First-principles data

tetragonal (P42/nmc) HfO2, clamped to the polar phase's (001) plane at 0% biaxial strain, in its own lowest orientation by LDA (remark: the same calculation in r2SCAN+rVV10 missed its lab check; functionals disagree widely) -> εr^S (static, mean) 66.6, static ε^S33 in the film frame, with the fourfold axis in the film plane 93.1, minimum principal value of the static relative permittivity tensor at fixed strain 17.7, middle principal static relative permittivity at fixed strain 89.1, highest principal static relative permittivity at constant strain 93.1
Sc-doped polar orthorhombic Hf0.5Zr0.5O2 (Pca2₁) with Sc on 6.25% of cation sites and charge-compensating vacancies on 1.56% of O sites, (111) film, -3% epitaxial strain, one Hf15Zr15Sc2O63 SQS supercell by r²SCAN+rVV10 (remark: not checked against measurements) -> εr^S (static, mean) 21.8, static dielectric constant normal to the film at fixed strain 22.8, average ion-clamped dielectric constant ε∞ 4.87, static dielectric tensor component ε11 at fixed strain, with 1 along the long axis a 18.6, strain-clamped static dielectric constant εbb 22.0, static dielectric constant parallel to the polarization axis c at constant strain 24.9
tetragonal (P42/nmc) HfO2 doped with 6.25 at.% Sn (cation basis), coherent with the (111) plane of the polar phase at +2% biaxial strain, in its own most stable orientation, one SQS supercell (Hf30Sn2O64) by r²SCAN (remark: the same calculation in r2SCAN+rVV10 missed its lab check; the tetragonal cell is distorted, and is tetragonal only on average) -> εr^S (static, mean) 44.9, strain-clamped static relative permittivity normal to the film, c axis at about 55° to the normal 28.6, minimum principal value of the static relative permittivity tensor at fixed strain 17.3, middle principal static relative permittivity at fixed strain 35.3, highest principal static relative permittivity at constant strain 82.1
HfO2:Al (6.25 cat%) in the monoclinic P21/c phase with compensating V_O on 1.56% of sites, coherent with the (111) plane of the polar phase at 0% biaxial strain, in its own most stable orientation, one SQS supercell (Hf30Al2O63) by LDA (remark: not checked against measurements; the monoclinic phase is strongly distorted) -> εr^S (static, mean) 28.5, out-of-plane static dielectric constant at constant strain, long axis about 55° and twofold axis about 55° off the film normal, the normal lying in its acute angle 30.2, average ion-clamped dielectric constant ε∞ 4.89, minimum principal value of the static relative permittivity tensor at fixed strain 17.1, middle principal static relative permittivity at fixed strain 25.5, highest principal static relative permittivity at constant strain 42.8
Ce-doped polar orthorhombic ZrO2 (Pca2₁) with Ce on 6.25% of cation sites, (001) film, 0% epitaxial strain, one Zr30Ce2O64 SQS supercell by LDA (remark: not checked against measurements) -> εr^S (static, mean) 26.0, static dielectric constant normal to the film at fixed strain 27.8, average ion-clamped dielectric constant ε∞ 5.66, static dielectric tensor component ε11 at fixed strain, with 1 along the long axis a 22.3, strain-clamped static dielectric constant εbb 27.8, static dielectric constant parallel to the polarization axis c at constant strain 27.8
anatase-type TiO2 with Zr occupying 1 of the Ti sites in 8 formula units, (101) film at -2% biaxial strain, space group Cm, the ideal anatase cell's axes, single domain at 0 K and fixed strain by PBEsol (remark: the same calculation in r2SCAN+rVV10 missed its lab check; the cell is polar, so this may be a frozen ferroelectric's response) -> Tr(ε_static)/3 47.7, static dielectric constant εs normal to the film plane 73.1, εs along a 69.7, static dielectric constant along b 46.2, c-axis static κ 27.1
ZrO2:Ba (6.25 cat%) in the monoclinic P21/c phase with compensating V_O on 3.12% of sites, coherent with the (001) plane of the polar phase at -2% biaxial strain, in its own most stable orientation, one SQS supercell (Zr30Ba2O62) by r²SCAN (remark: not checked against measurements) -> εr^S (static, mean) 19.8, static permittivity normal to the film at fixed strain, with its long axis along the film's normal and its twofold axis in the film's plane 17.6, average ion-clamped dielectric constant ε∞ 4.85, minimum principal value of the static relative permittivity tensor at fixed strain 16.9, middle principal static relative permittivity at fixed strain 21.1, highest principal static relative permittivity at constant strain 21.4
Ti-doped polar orthorhombic Hf0.5Zr0.5O2 (Pca2₁) with Ti on 3.12% of cation sites, cell and ions relaxed to zero stress, single Zr16Hf15TiO64 SQS cell by PBEsol -> εr^S (static, mean) 25.5, static dielectric tensor component ε11 at fixed strain, with 1 along the long axis a 22.3, strain-clamped static dielectric constant εbb 28.2, static dielectric constant parallel to the polarization axis c at constant strain 26.0
Hf0.5Zr0.5O2:Sr (6.25 cat%) in the monoclinic P21/c phase with compensating V_O on 3.12% of sites, coherent with the (001) plane of the polar phase at -2% biaxial strain, in its own most stable orientation, one SQS supercell (Hf15Zr15Sr2O62) by r²SCAN+rVV10 (remark: not checked against measurements) -> εr^S (static, mean) 18.0, static permittivity normal to the film at fixed strain, with its long axis along the film's normal and its twofold axis in the film's plane 15.8, average ion-clamped dielectric constant ε∞ 4.67, minimum principal value of the static relative permittivity tensor at fixed strain 15.4, middle principal static relative permittivity at fixed strain 18.8, highest principal static relative permittivity at constant strain 19.9
monoclinic (P21/c) HfO2 with La on 18.8% of the cation sites and compensating vacancies on 4.69% of the O sites, stress-free, one quasi-random Hf26La6O61 cell by r²SCAN -> εr^S (static, mean) 19.4, minimum principal value of the static relative permittivity tensor at fixed strain 17.1, middle principal static relative permittivity at fixed strain 19.6, highest principal static relative permittivity at constant strain 21.4
La-substituted BaTiO3 perovskite (2 La replacing Ba, 1 Ba vacancy, 8-f.u. cell), T = 0 K, single domain, strain fixed at the zero-stress geometry, most favorable configuration found, SG Cm, pseudocubic a ≤ b ≤ c by PBEsol (remark: the same calculation in r2SCAN+rVV10 missed its lab check; functionals disagree over twofold along one direction; functionals disagree on how polar it is; the cell is polar, so this may be a frozen ferroelectric's response) -> Tr(ε_static)/3 154, εs along a 183, static dielectric constant along b 139, c-axis static κ 139
tetragonal P42/nmc ZrO2 with Ga substituting 6.25% of the cation sites and charge-compensating vacancies on 1.56% of the O sites, coherent with the (111) plane of the polar phase at -3% biaxial strain, in its own most stable orientation, one SQS supercell (Zr30Ga2O63) by LDA (remark: the same calculation in r2SCAN+rVV10 missed its lab check) -> εr^S (static, mean) 33.4, strain-clamped static relative permittivity normal to the film, c axis at about 55° to the normal 42.2, minimum principal value of the static relative permittivity tensor at fixed strain 20.1, middle principal static relative permittivity at fixed strain 31.0, highest principal static relative permittivity at constant strain 49.2